DFT results

According to optB88-vdW//r²SCAN+rVV10, the reaction O-H* + MoO2Cl2 → O-MoO2Cl* + HCl on hydroxylated monoclinic HfO2(-111), with 2.3 terminal OH and 2.3 bridging OH per nm² (1.31 nm² cell) (remark: not checked against measurements) has an E(adsorbed products) − E(separated reactants) of -2.06 eV, a ΔE_r for non-interacting reactants going to non-interacting products of -1.57 eV and a by-product desorption energy of 0.49 eV.
At the HSE06 ΔSCF on r²SCAN geometries level, an O atom (neighbours Ga at 1.87 Å (which has 4 O), In at 2.09 Å (5 O), In at 2.21 Å (5 O), In at 2.54 Å (4 O); 2.4 Å from the defect) at an O vacancy (charge 0; the missing O was bonded to 2 In and 1 Ga; nearest metals Ga at 1.9 Å, In at 1.9 Å, In at 2.4 Å, Zn at 3.3 Å and Zn at 3.4 Å) in amorphous InGaZnO4 of low density (4.75 g/cm³) (remark: not checked against measurements; a learned potential made the glass; the structure isn't a minimum in HSE06) shows an O 1s XPS binding energy shift vs. the mean over O atoms in the defect-free film of 0.59 eV.
At the optB88-vdW//rev-vdW-DF2 level, the reaction Al(C2H5)F2* → Al(C2H5)F* + F* on Al/Rh-terminated RhAl(110) (remark: this method puts whole depositions too far uphill) shows a reaction energy at infinite separation of the adsorbed species of 0.61 eV.
According to ωB97M-V//ωB97X-D3(BJ), the gas-phase electron-impact dissociative ionization TaCl3I + e⁻ → I⁺ + TaCl3 + 2e⁻ (remark: not checked against measurements; includes a large, rough spin-orbit shift; a ground state's spin is unsure; spin-contaminated) has a 0 K thermochemical threshold energy of 13.06 eV.
At the HSE06 on r²SCAN geometries level, an In atom (neighbours O at 2.06, 2.08, 2.10 and 2.27 Å; nearest metal Ga at 3.02 Å; 1.94 Å from the defect) at an O vacancy (charge +1; the missing O was bonded to 1 In and 2 Ga; nearest metals Ga at 1.7 Å, In at 1.9 Å, Ga at 2.3 Å, Ga at 3.2 Å and Ga at 3.4 Å) in a-In-Ga-O (cation ratio In:Ga = 1:5) (remark: not checked against measurements; a learned potential made the glass; this method's Ga and In couplings were 30 to 70% too small in two measured radicals; the isotropic part lacks core polarization; this form is never the stable one in HSE06) shows an isotropic hyperfine constant A_iso of ¹¹⁵In of 1208 MHz, a smallest-magnitude principal value of the ¹¹⁵In hyperfine tensor of 1152 MHz, a ¹¹⁵In HFCC (intermediate-magnitude principal component) of 1162 MHz and a largest-magnitude principal value of the ¹¹⁵In hyperfine tensor of 1309 MHz.
According to PBEsol at r²SCAN's lattice, the complex formed by a substitutional S impurity at the C site and an interstitial H atom in 4H-CSi (4H polytype, charge +1, Cs symmetry, local vibrational mode: the 2nd highest of 3) has a harm. freq. of 1385 cm-1.
According to r²SCAN + SOC, MgPPd5 in P4/mmm (remark: not checked against measurements) has an a-axis ρ₀λ figure of merit in the constant-mean-free-path approximation of 22.0 ×10⁻¹⁶ Ω m², a product of bulk resistivity and electron mean free path for current along c, with constant mean free path of 14.0 ×10⁻¹⁶ Ω m² and a ρλ averaged over directions at constant λ of 18.5 ×10⁻¹⁶ Ω m².
At the optB88-vdW//rev-vdW-DF2 level, CH3C(CH3)NH adsorbed on N-terminated ε-TaN(10-11) (remark: the same calculation in rev-vdW-DF2 missed its lab check on binding energies) shows a harmonic free energy of adsorption at 10 Pa and 200 °C of -1.59 eV, a harmonic free energy of adsorption at 10 Pa and 300 °C of -1.30 eV and a harmonic free energy of adsorption at 10 Pa and 400 °C of -1.01 eV.